| Crystal | Symmetry | System | Theory | Remark | Result |
|---|---|---|---|---|---|
| calcium chloride hydroxide | P6$_3$mc, hexagonal | H self-interstitial | r²SCAN with HSE06 band edges | - | (+/−) CTL above the VBM 4.04 eV; (+/−) CTL below the CBM 2.85 eV |
| N$_{10}$Si$_7$Sr | Pc, monoclinic | Si on the N site, Wyckoff position 2a (0.2, 0.16, 0.33) | r²SCAN with HSE06 band edges | further charges may be stable | (3+/2+) CTL above the VBM 0.95 eV; (3+/2+) CTL below the CBM 4.37 eV; (2+/+) CTL above the VBM 1.20 eV; (2+/+) CTL below the CBM 4.12 eV; (+/0) CTL above the VBM 2.22 eV; donor ionization energy (+/0) 3.10 eV |
| brannerite-type zinc metavanadate | C2/m, monoclinic | neutral Zn vacancy defect, zinc chemical potential at its upper limit | DFT (r2SCAN) | - | change in total magnetic moment 0.0 μB |
| ordered Hf$_{0.5}$Zr$_{0.5}$O$_2$ | Pc, monoclinic | Al atom occupying a Zr lattice site complexed with a W atom occupying a Hf lattice site, long-range-ordered alloy | hybrid DFT (HSE06) | - | (2+/+) CTL above the VBM 0.74 eV; (2+/+) CTL below the CBM 4.84 eV; (+/0) CTL above the VBM 3.35 eV; donor ionization energy (+/0) 2.23 eV; acceptor ionization energy (0/−) 3.75 eV; (0/−) CTL below the CBM 1.84 eV |
| L12 InSc$_3$ | - | dilute Mn dopant | DFT (r2SCAN) | it replaces In | heat of solution ΔH$_{sol}$ at the solubility limit 0.30 eV; ΔV -4.2 Å³ per solute atom; impurity magnetic moment -4.3 μB |
| wurtzite gallium(III) nitride | - | F at an interstitial site complexed with F at an interstitial site | hybrid DFT (HSE06) | the host may rearrange around F_i–F_i(+2); a lower state of F_i–F_i(+2) may be missing; shallow levels aren't counted | highest stable charge state 2 e |
| CdMgP$_4$Si$_2$ | I$\bar{4}$, tetragonal | C atom occupying a P lattice site | r²SCAN with HSE06 band edges | further charges may be stable | acceptor ionization energy (0/−) 0.28 eV; (0/−) CTL below the CBM 1.83 eV |
| BO$_9$Tb$_3$W | P6$_3$, hexagonal | F atom occupying an O lattice site, crystallographic site 6c, frac. coords. [0.2, 0.73, 0.67] | hybrid DFT (HSE06) | further charges may be stable; 4f levels left out | (+/0) CTL above the VBM 3.92 eV; donor ionization energy (+/0) 0.94 eV |
| AlCu$_2$InTe$_4$ | I$\bar{4}$, tetragonal | Fe atom occupying a Cu lattice site, crystallographic site 2c, frac. coords. [0, 0.5, 0.25] | r²SCAN+rVV10 with HSE06 band edges | - | no. of unpaired e⁻ (charge +1) 4; no. of unpaired e⁻ (charge 0) 3 |
| thorium tritelluride | P2$_1$/m, monoclinic | - | r²SCAN+rVV10 | - | E$_{exf}$ 18.3 meV Å⁻²; energy of exfoliation 63 meV atom⁻¹; monolayer ionization energy 5.84 eV |
| Bi$_{12}$NiO$_{20}$ (301) | I23, cubic | outermost layer Bi, subsurface Bi and 3 O | DFT (r2SCAN) | - | average surface stress (f$_{xx}$ + f$_{yy}$)/2 (positive in tension) -0.1 N/m |
| cubic double perovskite barium magnesium tungstate | - | La atom occupying a Ba lattice site | hybrid DFT (HSE06) | further charges may be stable | (+/0) CTL above the VBM 3.87 eV; donor ionization energy (+/0) 0.44 eV |
| BiO$_4$Te | C2, monoclinic | neutral Te vacancy defect, Wyckoff 4c, x = 0.23, y = 0.63, z = 0.64, tellurium-rich | DFT (r2SCAN) | - | defect formation enthalpy ΔH$_f$ 6.0 eV |
| Fr$_3$LuO$_8$P$_2$ | P$\bar{3}$m1, trigonal | Sm atom occupying a Lu lattice site, at the allowed chemical potentials that minimize its formation energy | r²SCAN with HSE06 band edges | Its formation energy is below zero at every Fermi level, so either the crystal takes up this defect in bulk, or a competing phase that would limit it isn't listed | E$_f$(q = 0, E$_F$ = E$_{VBM}$) -0.16 eV |
| beta-Cu2V2O7 | C2/c | (11-1) surface, ending in CuO3 over CuO | DFT (r2SCAN) | - | surface energy σ 0.6 J m⁻² |
| Ca$_2$LaNbO$_6$ | Pc, monoclinic | Ca vacancy defect, Wyckoff position 2a (0.23, 0.25, 0.75) | hybrid DFT (HSE06) | further charges may be stable | (4+/2+) CTL above the VBM 0.99 eV; (4+/2+) CTL below the CBM 4.11 eV; (2+/2−) CTL above the VBM 1.33 eV; (2+/2−) CTL below the CBM 3.77 eV |